Q: What does SOGGA give for Pd$_{2}$NiAu$_{3}$Sn$_{6}$ (space group C2/m) (remark: doubtful: it includes the strain energy of another functional's geometry)?
A: The formation energy is -0.37 eV per atom.

Q: What does DFT (PBEsol) give for WFePt2 (space group I4/mmm)?
A: The formation energy is -0.23 eV per atom.

Q: What does r2SCAN+rVV10 give for RhMnSe$_{4}$ (space group P2/m)?
A: The formation energy is -0.56 eV per atom.

Q: What does DFT-LDA give for BaSr3CaZn (space group I4/mmm)?
A: The formation energy is -0.02 eV per atom.

Q: What does hybrid DFT (HSE06) give for Zr$_{6}$Ti$_{12}$O (space group R$\bar{3}$m) (remark: doubtful: it includes the strain energy of another functional's geometry)?
A: The formation energy is -0.25 eV per atom.

Q: What does DFT-LDA give for K2NaBi (space group P63/mmc) (remark: doubtful: it includes the strain energy of another functional's geometry)?
A: The formation energy is -0.44 eV per atom.

Task: estimate the DFT (PBEsol) result for La3InGe (space group Fmmm).
Answer: formation energy -0.60 eV per atom

Q: What does DFT (r2SCAN) give for michenerite (PdBiTe)?
A: The formation energy is -0.35 eV per atom.

Q: What does MS2 give for ZrNb$_{5}$Ir$_{2}$ (space group P$\bar{4}$m2) (remark: doubtful: it includes the strain energy of another functional's geometry)?
A: The formation energy is -0.41 eV per atom.

Task: estimate the WC result for YTiCu2Pd4 (space group Pmm2) (remark: doubtful: it includes the strain energy of another functional's geometry).
Answer: formation energy -0.54 eV per atom

Task: estimate the PET-MAD-S 1.6 (machine-learned potential) result for Mo$_{3}$ZrS$_{6}$Te$_{2}$ (space group Imm2) (remark: doubtful: it includes the strain energy of another functional's geometry).
Answer: formation energy -0.95 eV per atom

Q: What does DFT (PBEsol) give for ordered MoAs$_{0.5}$P$_{0.5}$ (space group Pmc2$_{1}$)?
A: The formation energy is -0.46 eV per atom.